Formula, Symmetry, Theory, Remark, ΔE relative to Cmcm [meV/atom]
cristobalite-type aluminum phosphate, I4̄, OFR2, -, -15.30
nickel monoboride (NiB), Pnma, HSE06, doubtful: it includes the strain energy of another functional's geometry, 16.59
zirconium disilicide (ZrSi₂), P6₂22, HSE06, doubtful: it includes the strain energy of another functional's geometry, 153.6
HfSi, F-43m, LDA, doubtful: it includes the strain energy of another functional's geometry, 1540
vanadium monoboride (VB), I4₁/amd, HSE06, doubtful: it includes the strain energy of another functional's geometry, 11.25
NbSi, Fm-3m, RPA@r2SCAN, -, 378.6
zirconium monosilicide (ZrSi), Fm3̄m, HSEsol, doubtful: it includes the strain energy of another functional's geometry, 281.5
MgSO4, F-43m, HSE06, doubtful: it includes the strain energy of another functional's geometry, 15.61
magnesium molybdate (MgMoO₄), C2/c, MACE-MPA-0 (machine-learned potential), doubtful: it includes the strain energy of another functional's geometry, 47.56